Task: estimate the rev-vdW-DF2 result for the Sc-Hf-Zn-Sn compound ScHfZnSn (P4mm).
Answer: cell volume per atom 19.9 Å³/atom